First-principles data

Crystal	Space group	System	Functional	Remark	Result
clean amorphous HfO₂	-	C atom (in C2H5O; bonded to 3 H and C) of reacted EtOH (split into C2H5O (on Hf) and H (on O)), adsorbed at a surface density of 0.84 × 10¹⁴ per cm²	r2SCAN ΔSCF on r2SCAN+rVV10 geometries	not checked against measurements; one small patch, and a learned potential made the glass; other products may be lower	C 1s BE shift relative to the free EtOH molecule (C bonded to 3 H and C) -0.52 eV; initial-state part of the C 1s shift (relative to C bonded to 3 H and C in gaseous EtOH) 0.84 eV; final-state (screening) part of the C 1s shift (relative to C bonded to 3 H and C in gaseous EtOH) -1.36 eV
α-quartz silica	P3₂21	Ge_Si–S_O complex, charge -1, spin 1/2, about C1 symmetry, nucleus: O with 1 Si at 1.58 Å and 1 Ge at 1.82 Å, 1.82 Å from the atom with the most spin	hybrid DFT (HSE06)	a lower, rearranged state exists	p-projected spin magnetization within the atom's PAW sphere 0.008 electrons
amorphous ternary oxide containing gallium and zinc in a mole ratio of 1 to 5	-	O atom (neighbours Ga at 1.85 Å (which has 4 O), Zn at 1.91 Å (4 O), Zn at 1.98 Å (4 O), Zn at 2.40 Å (4 O)), undefected host, quenched structure no. 5, broadening width 1 eV, energies corrected to reproduce the experimental peak in ZnO	r2SCAN with a full core hole	not checked against measurements; a learned potential made the glass	σ_peak (O K-edge absorption, 1st of 4 peaks) 1.23 Mb; X-ray absorption cross-section σ at the 2nd of 4 O K-edge peaks 0.77 Mb; σ_peak (O K-edge XAS, peak 3 of 4) 0.55 Mb; O K-edge NEXAFS peak height (absolute cross section, 4th of 4 peaks) 0.42 Mb
β-Si3N4(0001) with 6.0 NH2 and 6.0 NH per nm²	-	band of the antisymmetric C-H stretch of CH3 bonded to N (the higher in wavenumber of 2 such; 2 modes per cell) at the reacting site before the step N-Hf(NH2)(NMe2)2* + NH3 → N-Hf(NH2)2(NMe2)* + HNMe2 (earlier: Hf(NMe2)4 binds at N-H and loses NMe2 as HNMe2, then NH3 replaces the grafted group's NMe2 with NH2, releasing HNMe2), 1.5 nm² cell	DFT (PBEsol)	not checked against measurements; rough, from few k-points	absolute IR intensity A per cell (E ∥ surface, both directions summed) 33 km/mol